{"compound": "NbWS2Se2", "space_group": "Pm", "method": "PBE+D3(BJ)", "average volume per atom [Å³/atom]": 19.2}
{"compound": "PtNiGe2", "space_group": "Pmn21", "method": "LDA", "average volume per atom [Å³/atom]": 14.4}